Simulation summary

We ran r2SCAN0 on monoclinic LuInSe2 [Cm] and found that its calculated direct band gap is 3.197 eV.

When rhombohedral Ge4SF6 [R3] is calculated with LDA, the calculated direct band gap is 2.913 eV.

When BaPb2I6 [R-3m] is calculated with r2SCAN+rVV10, the calculated direct band gap is 2.626 eV.

When cubic K2LiGaF6 [Fm-3m] is calculated with HSE, the calculated direct band gap is 9.029 eV.

When rhombohedral ordered RuGe0.25Si0.75 [R3] (at 2 GPa) is calculated with HSE, the calculated direct band gap is 0.810 eV.

We ran HSE06+D3(BJ) on trigonal ordered WS1.25Se0.75 [P3m1] (at 1.5 GPa) and found that its calculated direct band gap is 1.328 eV.

When cubic Cs2PbBr6 [Fm-3m] is calculated with r2SCANh, the calculated direct band gap is 1.286 eV.

When rhombohedral ordered GeS0.5Te0.5 [R3m] (at 4 GPa) is calculated with OFR2, the calculated direct band gap is 0.334 eV.